AlLa6Sb2, slab model of the (10-10) surface, slab thickness of about 7 Å, indexed in the ordered cell, La atoms nearest the surface replaced with Lu
functional: PBEsol
mean distance to the nearest neighbour: 3.071 Å
height between the outermost atoms: 4.942 Å
distance from a replaced site to the nearest atom of the rest of the film: 3.019 Å

PtMo4Ta5 in P4/mmm, tetragonal, (1 1 0) face, 4.6 Å thick
functional: r2SCAN
mean distance to the nearest neighbour: 2.606 Å
distance between the film's outermost nuclei: 2.122 Å
shortest distance between two atoms: 2.568 Å

V3Se4 in C2/m, monoclinic, (0 1 0) face, 5.0 Å thick
functional: PBEsol
remark: not the ground state
mean distance to the nearest neighbour: 2.329 Å
distance between the film's outermost nuclei: 3.959 Å
shortest distance between two atoms: 2.109 Å

V3Ag2S6Te in P-62m, hexagonal, (10-10) face, 9.4 Å thick
functional: r2SCAN
mean distance to the nearest neighbour: 2.360 Å
distance between the film's outermost nuclei: 8.237 Å
shortest distance between two atoms: 2.177 Å

La3Cu in Imm2, (100) surface, 3.6 Å film
functional: r2SCAN
mean distance to the nearest neighbour: 2.950 Å
distance between the film's outermost nuclei: 1.883 Å
shortest distance between two atoms: 2.882 Å

BaZn2Al in R-3m, (11-20) surface, 6.6 Å film
functional: r2SCAN
mean distance to the nearest neighbour: 2.783 Å
distance between the film's outermost nuclei: 4.930 Å
shortest distance between two atoms: 2.568 Å

Al3CoRu2 in P4/mmm, tetragonal, (1 0 1) face, 13.9 Å thick
functional: PBEsol
mean distance to the nearest neighbour: 2.487 Å
distance between the film's outermost nuclei: 12.69 Å
shortest distance between two atoms: 2.384 Å

Ru5ZrSc4 in P4/mmm, tetragonal, (1 1 0) face, 4.5 Å thick
functional: r2SCAN
mean distance to the nearest neighbour: 2.598 Å
distance between the film's outermost nuclei: 2.566 Å
shortest distance between two atoms: 2.442 Å